First-principles data

Cs1 S2 V1 (C2/c); PBEsol; formation energy from the elements: -1.15 eV/atom
Al4 Cu2 Ir2 Ru1 (I-4m2); HSE06 (remark: doubtful: it includes the strain energy of another functional's geometry); formation energy from the elements: -0.02 eV/atom
Bi1 Ge1 Sc1 Te4 (R3m); LDA; formation energy from the elements: -0.51 eV/atom
Fr2 Nb1 Rb1 Te4 (I-42m); r2SCAN+SOC (remark: doubtful: it includes the strain energy of another functional's geometry); formation energy from the elements: -0.97 eV/atom
ScHfAu4 (C2/m); vdW-DF3-opt2 (remark: doubtful: it includes the strain energy of another functional's geometry); formation energy from the elements: -0.76 eV/atom
AgCu8 (R-3); PBEsol; formation energy from the elements: 0.05 eV/atom
B4 Nb3 (Immm); r2SCAN+SOC (remark: doubtful: it includes the strain energy of another functional's geometry); formation energy from the elements: -0.84 eV/atom
Co3 Ni1 (Pmmn); optB88-vdW (remark: doubtful: it includes the strain energy of another functional's geometry); formation energy from the elements: -0.02 eV/atom
Al4 Ca2 In1 Pt3 (P-4m2); r2SCAN+SOC (remark: doubtful: it includes the strain energy of another functional's geometry); formation energy from the elements: -0.89 eV/atom
chalcopyrite MgSnSb2; HSE06; formation energy from the elements: -0.21 eV/atom
Bi2 Sb4 Se1 Te8 (C2/m), two-dimensional crystal, 1 layer; r2SCAN+D4 (remark: doubtful: it includes the strain energy of another functional's geometry); formation energy from the elements: -0.15 eV/atom
Pd8 Pt4 Ti1 Zr3 (I4/mmm); MS-B86bl (remark: doubtful: it includes the strain energy of another functional's geometry); formation energy from the elements: -0.92 eV/atom
Be1 Cd1 Se2 (I-42d); SCAN (remark: doubtful: it includes the strain energy of another functional's geometry); formation energy from the elements: -0.79 eV/atom
C8 Hf1 Ta2 W4 Zr1 (P-1); PBEsol; formation energy from the elements: -0.39 eV/atom
Ge1 Mn3 Nb2 (P63/mmc); r2SCAN; formation energy from the elements: -0.19 eV/atom
Bi1 O4 Ru1 (Cmcm); r2SCAN; formation energy from the elements: -1.19 eV/atom